Calculated properties

## a Si dangling bond (backed by two Si and one Ge) near the interface of HfO2/SiO2 on Si0.75Ge0.25(001) strained to Si, 0.4 Å into the Si0.75Ge0.25 from interface 1, the upper (001) face of Si0.75Ge0.25 against SiO2, total charge -1, reaction: Si-H + H in a bond of the channel → bare Si + H2
HSE06 results
remark: one path at one site in one model; the bonds that change differ from those named; this method missed its lab check
forward barrier: 1.08 eV
reverse barrier: 1.33 eV
reaction energy (final less initial state): -0.24 eV

## an O vacancy near the interface of SiO2 on relaxed Si0.25Ge0.75(001), 5.4 Å into the amorphous SiO2 from interface 1, total charge 0, reaction: Si-Si + H2 → Si-H + H-Si
RPBE results
remark: one path at one site in one model; may include a change elsewhere in the stack; not checked against measurements
forward barrier: 2.11 eV
reverse barrier: 2.99 eV
reaction energy (final less initial state): -0.88 eV

## Ge dangling bond back-bonded to three Ge atoms near the GeO$_2$/Ge(110) interface, 0.9 Å into the Ge from interface 1, total charge 0, reaction: Ge• + H2 → Ge-H + H
r2SCAN results
remark: one path at one site in one model; the released atom ends up bonded, not free; may include a change elsewhere in the stack; not checked against measurements
forward barrier: 0.78 eV
reverse barrier: 0.66 eV
reaction energy (final less initial state): 0.12 eV

## non-defective O atom near the interface of amorphous Al$_2$O$_3$ on SnO(001), 6.1 Å into the amorphous Al2O3 from interface 2, total charge +1, reaction: O-H → H on another O, sought towards the channel's middle
HISS results
remark: one path at one site in one model; not checked against measurements
forward barrier: 0.22 eV
reverse barrier: 0.99 eV
reaction energy (final less initial state): -0.77 eV